Task: estimate the PBEsol ΔSCF on r²SCAN geometries result for an O atom (bonded to 2 Hf at 2.08 to 2.18 Å and 2 W at 2.18 to 2.22 Å; 1.7 Å into the monoclinic HfO2(010) from the electrode's outer plane) in a stack of monoclinic HfO2(010) between W(110) electrodes (remark: atoms' shifts narrowly missed their lab check; one small model of the interface; the shift's zero is unsure by a few tenths of an eV).
Answer: EB − ⟨EB⟩ for O 1s (average taken in monoclinic HfO₂(010), 3–5.5 Å from the metal) 0.40 eV, oxygen 1s chemical shift excluding final-state screening, referred to the average photoemission line in monoclinic-phase HfO₂(010) between 3 and 5.5 Å from the metal 0.91 eV and final-state contribution to the O 1s core-level shift relative to the mean line 3 to 5.5 Å from the metal in monoclinic HfO₂(010) -0.51 eV

Q: What does ωB97M-V//ωB97X-D3(BJ) give for the gas-phase dissociative electron attachment e⁻ + InMe2(SiH3) → InMe(SiH3)⁻ + CH3 (remark: not checked against measurements)?
A: The thermochemical threshold Eth(0 K) is 1.07 eV.

Q: What does r²SCAN+rVV10 give for HCl adsorbed on β-Si₃N₄(0001) bearing 6.0 Si–H bonds and 6.0 NH groups per nm² (molecular adsorption, coverage 0.67 nm⁻²) (remark: not checked against measurements)?
A: The adsorption energy, defined as E(adsorbate/surface) − E(surface) − E(free adsorbate) is -0.34 eV.

Task: estimate the scalar-relativistic MP2 result for an isolated pair of neutral As and Br atoms (lowest electronic state found, relative to the separate atoms) (remark: not checked against measurements).
Answer: interatomic potential energy U(r) at r = 1.2 Å 57.49 eV, interatomic potential energy U(r) at r = 1.3 Å 37.07 eV, interatomic potential energy U(r) at r = 1.4 Å 23.24 eV, interatomic potential energy U(r) at r = 1.5 Å 13.92 eV, interatomic potential energy U(r) at r = 1.6 Å 7.699 eV and interatomic potential energy U(r) at r = 1.8 Å 0.948 eV